First-principles data

With HSE06, we obtain for ordered CdSe0.5Te0.5(010) surface (Cm) (thickness t = 4.5 Å) an IP of 6.23 eV. With r²SCAN, we obtain for a selenium-for-sulfur substitution (SeS) in Ag1 S4 Zr2 (Fd-3m) (sublattice concentration 1/32) an electronic DOS in a window of about ±0.4 eV centered on the Fermi energy of 0.401 states/eV per atom. With SevenNet-l3i5 (machine-learned potential), we obtain for Cd1 O3 Sb1 (R3) an enthalpy of formation of -1.21 eV per atom. Calculations on ordered Sn0.2Ge0.8S0.6Te0.4(11-20) surface (R3m) (thickness t = 6.0 Å) with GGA-PBEsol yield an electron affinity (EA) of 4.21 eV. With HSE06, we obtain for the (110) surface of Cu2SiO3 (Cmc21) (4.7 Å film) a calculated electronic band gap of 2.88 eV. Calculations on the (11-20) surface of Pb5Se2Te3 (R-3m) (8.9 Å film) with HSE06 yield a surface energy per unit area of 0.23 J/m2. Calculations on a neutral missing zirconium atom (VZr) (next to 2 Y and 10 Zr) in Y1 Zr11 (P6/mmm) (36-atom host supercell) with OFR2 yield an electronic DOS in a window of about ±0.4 eV centered on the Fermi energy of 1.315 states/eV per atom. Calculations on Ag4 Au1 In1 (C2/m) with r2SCAN-L yield an electronic DOS in a window of about ±0.2 eV centered on the Fermi energy of 0.302 states/eV per atom. With r²SCAN, we obtain for Ni5GaAs (P4/mmm) an average volume per atom of 11.9 Å^3/atom. Calculations on the (001) surface of CrCo2 (Cmcm) (7.8 Å film) with GGA-PBEsol (remark: doubtful) yield an electronic DOS in a window of about ±0.2 eV centered on the Fermi energy of 1.361 states/eV per atom, a spin polarisation of the electronic states near the Fermi level of -19.91 % and a maximum local spin moment of 1.022 μB. With GGA-PBEsol, we obtain for Al3 Co2 Ni1(11-20) surface (P3m1) (thickness t = 8.1 Å) a work function of 4.29 eV. Calculations on Ir1 Ru1 Sc2(110) surface (Fm-3m) (thickness t = 6.7 Å) with HSE06 (remark: doubtful: it includes the strain energy of another functional's geometry) yield a surface energy per unit area of 2.37 J/m2. With r²SCAN, we obtain for neutral helium at an interstitial site (He_i) in Ag1 Cu1 La1 Zn3 (P-6m2) (36-atom simulation cell, with respect to the elemental phases) an E_f of 1.16 eV. Calculations on neutral rhodium on the hafnium site (RhHf) in Hf1 Rh2 Zn1 (Fm-3m) (32-atom host supercell) with HSE06 yield an electronic DOS in a window of about ±0.4 eV centered on the Fermi energy of 0.237 states/eV per atom. With PET-OMAD-S (machine-learned potential), we obtain for Ag2Te3 (Immm) an average volume per atom of 27.7 Å^3/atom. With GGA-PBEsol, we obtain for an arsenic-for-antimony substitution (AsSb) (site 2 of 2) in ordered In0.75Ga0.25P0.5Sb0.5 (P1) (sublattice concentration 1/8) an energy of substitution of -0.28 eV.